CrB-type NbB (space group Cmcm) by r²SCAN → density of states within about 0.2 eV of the Fermi energy 0.227 states/eV per atom, Fermi velocity averaged over the Fermi surface 6.102 10⁵ m/s, orientationally averaged unscreened plasma frequency 4.854 eV, mean ρ_0 × λ over crystal directions 14.71 10⁻¹⁶ Ω m²